DFT results

CdHg2S2Se (Cmc21), Cl substituting for Se, 1 in 6 / SCAN+rVV10 (remark: doubtful: it includes the strain energy of another functional's geometry) / energy of substitution: -0.3 eV
monoclinic ZrTiSe3Te (Pm), antimony substituting for tellurium (next to 2 Ti and 1 Zr), 1/4 substitution / HSE06+D3(BJ) / energy of substitution: 1.3 eV
HfSbS4, P substituting for S (next to 2 Hf and 1 Sb) in a sheet, 1 in 24 / r2SCAN+SOC (remark: doubtful: it includes the strain energy of another functional's geometry) / energy of substitution: 2.2 eV
rhombohedral Y3Sc2In2N7 (R3m), lanthanum substituting for yttrium (site 1 of 3), 1/9 substitution / r2SCAN meta-GGA / energy of substitution: 1.5 eV
tetragonal Pd5GaP (P4/mmm), indium substituting for gallium, 1/4 substitution / BEEF-vdW / energy of substitution: 0.1 eV
tetragonal Nb3Cu2 (I4/mmm), tungsten substituting for niobium (next to 2 Cu and 12 Nb), 1/15 substitution / HSE06 hybrid DFT (remark: doubtful: it includes the strain energy of another functional's geometry) / energy of substitution: 0.0 eV
tetragonal Ti2NbAl9 (I4/mmm), scandium substituting for titanium, 1/8 substitution / r2SCAN+SOC (remark: doubtful: it includes the strain energy of another functional's geometry) / energy of substitution: 0.4 eV
monoclinic BiSb3Te3 (C2/m), selenium substituting for tellurium (next to 3 Bi and 3 Sb), 1/18 substitution / r2SCAN+D3(BJ) / energy of substitution: -0.2 eV